Computed values

When NbMo3S8 (Imm2, No. 44) (-1.6% uniaxial strain along [100]) is calculated with LDA (remark: doubtful), the D(E) averaged from about 0.4 eV below to about 0.4 eV above E_F is 0.242 states/eV per atom.